Calculated properties

We ran DFT-r2SCAN on AsIn8N4P2Sb (Cm) and found that its DOS within ~0.4 eV of EF is 0.113 states/eV per atom, its frequency of the highest optical mode at Γ in the computed cell is 520.5 1/cm and its mixing enthalpy with respect to R3m In4N2PAs and R3m In4N2PSb is 3.745 meV atom⁻¹.

When Ni5SiAs (P4/mmm) is calculated with DFT-PBEsol, the DOS within ~0.4 eV of EF is 0.532 states/eV per atom.

When In4Pt3 (R-3m) is calculated with MGGAC, the DOS within ~0.4 eV of EF is 0.404 states/eV per atom.

We ran DFT-PBEsol on a cadmium substitutional on bismuth in mullite-type Bi2Fe4O9 (site fraction 1/4) (remark: not the ground state; doubtful: the moment doesn't fit the electron count, so bands are partly filled on this k-mesh) and found that its DOS within ~0.4 eV of EF is 0.621 states/eV per atom, its spin polarization near the Fermi level is -40.20 %, its total magnetic moment per cell is 22.04 μB and its maximum local spin moment is 3.342 μB.

We ran HISS on a tin substitutional on bismuth (site 2 of 2) in Bi2IrO6 (Pc) (25% Sn doping) and found that its DOS within ~0.4 eV of EF is 0.145 states/eV per atom.

We ran optB86b-vdW on ordered Mg0.5Zn1.5LaAl2 (C222) and found that its DOS within ~0.4 eV of EF is 0.347 states/eV per atom.

When Ge substituting for In in TiAl3-type Pd3In (I4/mmm) (1 in 8) is calculated with MGGAC, the DOS within ~0.4 eV of EF is 0.429 states/eV per atom.

We ran MN12-L on Hf substituting for Sc in Sc2Pt3Al (R-3m) (25% Hf) and found that its DOS within ~0.4 eV of EF is 0.549 states/eV per atom.

We ran DFT-HSE06 on Pb substituting for Nb in 1T-NbSe2 (P-3m1) (25% Pb) and found that its DOS within ~0.4 eV of EF is 0.280 states/eV per atom.

When a tantalum substitutional on titanium in RuTi2 (I4/mmm) (site fraction 1/18) is calculated with DFT-PBEsol, the DOS within ~0.4 eV of EF is 0.922 states/eV per atom.

When Ta2Ru3In (P4/mmm) is calculated with r2SCAN+SOC, the DOS within ~0.4 eV of EF is 0.748 states/eV per atom.

We ran r2SCAN-L on Ga2Mg4Sr (Cmmm) and found that its DOS within ~0.4 eV of EF is 0.406 states/eV per atom.

We ran DFT-PBEsol on AlSe2Y4 (Cmcm) and found that its DOS within ~0.4 eV of EF is 0.682 states/eV per atom, its G_VRH is 29.79 GPa, its isotropic Young's modulus in the Voigt–Reuss–Hill (VRH) scheme is 78.33 GPa, its Poisson's ratio from the Hill-averaged bulk and shear moduli is 0.315, its longitudinal wave velocity of the polycrystalline aggregate is 4.679 km/s and its speed of sound (shear waves, polycrystal) is 2.432 km/s.

We ran DFT-r2SCAN on a tin substitutional on germanium in beta-Ge2Mo (site fraction 1/18) and found that its DOS within ~0.4 eV of EF is 0.204 states/eV per atom.

When a hafnium substitutional on vanadium in Ru5Ta2V (Pbam) (site fraction 1/4) is calculated with revTPSS, the DOS within ~0.4 eV of EF is 0.567 states/eV per atom.

When Rh2Ta (C2/m) is calculated with DFT (LDA), the DOS within ~0.4 eV of EF is 1.086 states/eV per atom.

We ran DFT-r2SCAN on FeCo3Ga4 (P4/mmm) (remark: doubtful) and found that its DOS within ~0.4 eV of EF is 0.478 states/eV per atom, its spin polarization near the Fermi level is -13.74 % and its maximum local spin moment is 2.654 μB.

When a niobium substitutional on titanium in NiTi (Pnma) (site fraction 1/16) is calculated with r2SCAN+SOC, the DOS within ~0.4 eV of EF is 0.891 states/eV per atom.

When a neutral palladium-on-gold antisite defect (next to 4 Al, 8 Au and 1 Pd) in AlAu3Pd (C2/m) (30-atom supercell) is calculated with DFT-HSE06, the DOS within ~0.4 eV of EF is 0.253 states/eV per atom.

We ran rVV10 on a neutral S vacancy (site 6 of 8) in WMo2VS8 (P3m1) (36-atom cell) and found that its DOS within ~0.4 eV of EF is 0.197 states/eV per atom, its spin polarization near the Fermi level is -25.28 %, its total magnetic moment per cell is 2.513 μB and its maximum local spin moment is 0.765 μB.

When AlCuGaTi6 (P-6) is calculated with DFT-r2SCAN, the DOS within ~0.4 eV of EF is 1.028 states/eV per atom, the G_VRH is 71.61 GPa, the isotropic Young's modulus in the Voigt–Reuss–Hill (VRH) scheme is 181.5 GPa, the mixing enthalpy with respect to P-62m Ti6CuGa2 and P-62m Ti6CuAl2 is 0.268 meV atom⁻¹, the Poisson's ratio from the Hill-averaged bulk and shear moduli is 0.267 and the longitudinal wave velocity of the polycrystalline aggregate is 6.652 km/s.

When a neutral native magnesium interstitial in D019 Mg3Y (P6_3/mmc) (24-atom supercell) is calculated with v2-sregTM, the DOS within ~0.4 eV of EF is 0.646 states/eV per atom.

We ran MS1 on a neutral rhodium-on-nickel antisite defect in Ga3NiRh2 (P4/mmm) (24-atom supercell) and found that its DOS within ~0.4 eV of EF is 0.414 states/eV per atom.

We ran HISS on a neutral Ca vacancy in Ca2RhPd3Ge4 (P-4m2) (40-atom cell) and found that its DOS within ~0.4 eV of EF is 0.308 states/eV per atom.